When neutral Co on the Si site (CoSi) in BCo6Si2 [P-62m] (27 atoms per supercell) is calculated with r²SCAN+rVV10, the density of states within about 0.4 eV of the Fermi level is 0.744 states/eV per atom, the spin polarisation near the Fermi level is -60.47 %, the net spin moment of the cell is 24.27 μB and the largest spin moment on one atom is 1.827 μB. When a two-dimensional crystal of S6TaZr2 is calculated with rev-vdW-DF2 (remark: doubtful), the density of states within about 0.4 eV of the Fermi level is 0.418 states/eV per atom. We ran r²SCAN on an In-on-Si substitution (InSi) in Rh3Si [I4/mcm] (1/8 substitution) and found that its density of states within about 0.4 eV of the Fermi level is 0.829 states/eV per atom. We ran r²SCAN+SOC on a vanadium-on-Zr substitution in AlO6Sr2Zr [Fm-3m] (1/4 substitution) and found that its density of states within about 0.4 eV of the Fermi level is 0.398 states/eV per atom. When a neutral Pd vacancy defect (VPd) (site 4 of 4) in Cu2MgPd9 [P4/mmm] (48 atoms per supercell) is calculated with HSE, the density of states within about 0.4 eV of the Fermi level is 0.620 states/eV per atom. We ran HSE on a Mn-on-Al substitution (MnAl) in 211 MAX phase AlCTi2 (12.5% Mn-doped) and found that its density of states within about 0.4 eV of the Fermi level is 0.300 states/eV per atom, its spin polarisation near the Fermi level is 1.91 %, its net spin moment of the cell is 4.553 μB and its largest spin moment on one atom is 4.488 μB. When Au substituting for Ni (site 6 of 6) in Ni6Cu7Al [Amm2] (16.7% Au) is calculated with BEEF-vdW, the density of states within about 0.4 eV of the Fermi level is 0.844 states/eV per atom and the largest spin moment on one atom is 0.000 μB. When Cd substituting for Ga in Au9Ga2Bi [P6/mmm] (1 in 6) is calculated with HSE (remark: doubtful: it relaxed to a cell whose proportions differ from the given one's by over 8%), the density of states within about 0.4 eV of the Fermi level is 0.243 states/eV per atom. We ran r²SCAN+rVV10 on a neutral Ta-on-Co antisite (site 2 of 2) in TaCo6Al [P-6m2] (24-atom cell) and found that its density of states within about 0.4 eV of the Fermi level is 0.756 states/eV per atom, its spin polarisation near the Fermi level is -43.74 %, its net spin moment of the cell is 16.8 μB and its largest spin moment on one atom is 1.545 μB. When a Fe-on-Cr substitution (FeCr) (site 3 of 7) in Cr13Mo3 [Amm2] (1/26 substitution) is calculated with r²SCAN+rVV10 (remark: doubtful), the density of states within about 0.4 eV of the Fermi level is 0.327 states/eV per atom, the spin polarisation near the Fermi level is 10.74 %, the net spin moment of the cell is 2.031 μB and the largest spin moment on one atom is 3.057 μB. When Hf3AlC [Cmcm] is calculated with r²SCAN, the density of states within about 0.4 eV of the Fermi level is 0.493 states/eV per atom. When a neutral B vacancy defect (VB) (next to 2 B) in B3RhW3 [Cmcm] (42 atoms per supercell) is calculated with GGA-PBEsol, the density of states within about 0.4 eV of the Fermi level is 0.439 states/eV per atom. When neutral Ti on the Sb site (TiSb) (next to 10 Ti) in PtSb5Ti10 [I422] (32 atoms per supercell) is calculated with LDA, the density of states within about 0.4 eV of the Fermi level is 1.049 states/eV per atom. When Sb6Sc5Zr [C2/m] is calculated with N12, the density of states within about 0.4 eV of the Fermi level is 0.332 states/eV per atom. When ordered In0.5Al1.5NP [P3m1] is calculated with HISS+SOC, the density of states within about 0.4 eV of the Fermi level is 0.047 states/eV per atom. When a Ta-on-vanadium substitution (Ta_V) in Si6VW2 [I4/mmm] (1/4 substitution) is calculated with r²SCAN+rVV10, the density of states within about 0.4 eV of the Fermi level is 0.226 states/eV per atom. We ran r²SCAN+rVV10 on Ba2O9V5 [P4/mmm] and found that its density of states within about 0.4 eV of the Fermi level is 0.355 states/eV per atom. We ran rSCAN on a neutral Ir vacancy in V6IrAl [Pm-3] (32-atom cell) and found that its density of states within about 0.4 eV of the Fermi level is 1.040 states/eV per atom. When a neutral Ba vacancy defect (VBa) (8-fold site) in ordered Ba1.5Ca0.5Mg [P4/mmm] (24 atoms per supercell) is calculated with HSEsol, the density of states within about 0.4 eV of the Fermi level is 1.023 states/eV per atom. When A15 PdV3 is calculated with LDA, the density of states within about 0.4 eV of the Fermi level is 1.362 states/eV per atom. We ran HSEsol on C5NbTa2V2 [R-3m] (remark: doubtful: the cells may differ in a second way, such as a distortion that only some of them made, so their differences needn't come from the stated change) and found that its density of states within about 0.4 eV of the Fermi level is 0.300 states/eV per atom. When a neutral Ni vacancy defect (Va_Ni) in NiPV [P-62m] (27 atoms per supercell) is calculated with r²SCAN, the density of states within about 0.4 eV of the Fermi level is 0.876 states/eV per atom. We ran BLYP on an Au-on-Zn substitution (AuZn) in Cu7Zn [Fm-3m] (1/4 substitution) and found that its density of states within about 0.4 eV of the Fermi level is 0.283 states/eV per atom. We ran GGA-PBEsol on a neutral vanadium vacancy defect (Va_V) in F6NbV [Fm-3m] (32 atoms per supercell) (remark: not the ground state) and found that its density of states within about 0.4 eV of the Fermi level is 0.430 states/eV per atom, its spin polarisation near the Fermi level is -18.21 %, its net spin moment of the cell is 7 μB and its largest spin moment on one atom is 2.062 μB. When Sc2AgGa2 [C2/m] is calculated with MVS, the density of states within about 0.4 eV of the Fermi level is 0.545 states/eV per atom. We ran AM05 on Al3Cu [P-3m1] and found that its density of states within about 0.4 eV of the Fermi level is 0.362 states/eV per atom. We ran GGA-PBEsol on a Ga-on-Ge substitution (GaGe) in CCr3Ge [Cmcm] (1/6 substitution) and found that its density of states within about 0.4 eV of the Fermi level is 1.026 states/eV per atom, its spin polarisation near the Fermi level is 5.43 % and its largest spin moment on one atom is 0.595 μB. We ran rev-vdW-DF2 on neutral Te on the Sn site (TeSn) in tin ditelluride (SnTe2) [P-3m1] (27 atoms per supercell) and found that its density of states within about 0.4 eV of the Fermi level is 0.577 states/eV per atom. We ran GGA-PBEsol on Pt2Si2Zr [Fmmm] (remark: doubtful: the cells may differ in a second way, such as a distortion that only some of them made, so their differences needn't come from the stated change) and found that its density of states within about 0.4 eV of the Fermi level is 0.561 states/eV per atom. We ran v2-sregTM on a Rb-on-Sr substitution (RbSr) in CuO2Sr [Cmcm] (25% Rb-doped) and found that its density of states within about 0.4 eV of the Fermi level is 0.187 states/eV per atom. When Rh substituting for Co (site 1 of 2) in Sr2Co2O5 [Cm] (1 in 8) is calculated with vdW-DF2, the density of states within about 0.4 eV of the Fermi level is 0.585 states/eV per atom, the spin polarisation near the Fermi level is -42.13 %, the net spin moment of the cell is 14.2 μB and the largest spin moment on one atom is 1.979 μB. When neutral Al on the Ti site (AlTi) in Al5TiW2 [P4/mmm] (32 atoms per supercell) is calculated with HSE, the density of states within about 0.4 eV of the Fermi level is 0.414 states/eV per atom.